DFT results

Formula  Space group  Theory  Result
ScHfCu2Al4  #38  r2SCAN meta-GGA  electron occupation of the 3d subshell per scandium atom 1.9; band center ε_3d − EF of occupied Sc states -2.09 eV; electron occupation of the 5d subshell per hafnium atom 3.2; band center ε_5d − EF of occupied Hf states -2.38 eV; electron occupation of the 3d subshell per copper atom 9.7; band center ε_3d − EF of occupied Cu states -4.24 eV
MoO3  #191  r2SCAN meta-GGA  electron occupation of the 4d subshell per molybdenum atom 3.3; centre of gravity of the occupied Mo 4d states with respect to the top of the valence band -4.53 eV; electron occupation of the 2p subshell per oxygen atom 4.7; centre of gravity of the occupied O 2p states with respect to the top of the valence band -2.77 eV
Ba2CuMgNi2F14  #2  r²SCAN+U  electron occupation of the 2p subshell per fluorine atom 5.7; band center ε_2p − EF of occupied F states -3.08 eV
K3NaMn2Cl9  #164  r²SCAN+U+rVV10  electron occupation of the 3p subshell per potassium atom 6.0; band center ε_3p − EF of occupied K states -12.70 eV; electron occupation of the 3d subshell per manganese atom 5.1; band center ε_3d − EF of occupied Mn states -3.78 eV; electron occupation of the 3p subshell per chlorine atom 5.7; band center ε_3p − EF of occupied Cl states -2.48 eV
Pd5Si  #12  r2SCAN meta-GGA  electron occupation of the 4d subshell per palladium atom 9.3; band center ε_4d − EF of occupied Pd states -2.82 eV; electron occupation of the 3p subshell per silicon atom 2.5; band center ε_3p − EF of occupied Si states -4.59 eV
Ag3GeF8  #21  r2SCAN meta-GGA  electron occupation of the 4d subshell per silver atom 9.7; band center ε_4d − EF of occupied Ag states -1.85 eV; electron occupation of the 4s subshell per germanium atom 0.5; band center ε_4s − EF of occupied Ge states -9.19 eV; electron occupation of the 4p subshell per germanium atom 0.7; band center ε_4p − EF of occupied Ge states -6.54 eV
Ca3Cu2Ni(PO4)4  #4  r²SCAN+U  electron occupation of the 2p subshell per oxygen atom 5.1; centre of gravity of the occupied O 2p states with respect to the top of the valence band -3.01 eV
La2Pd6Si3  #189  r2SCAN meta-GGA  electron occupation of the 5d subshell per lanthanum atom 2.1; band center ε_5d − EF of occupied La states -2.69 eV; electron occupation of the 4f subshell per lanthanum atom 0.2; band center ε_4f − EF of occupied La states -2.18 eV; electron occupation of the 4d subshell per palladium atom 9.3; band center ε_4d − EF of occupied Pd states -3.30 eV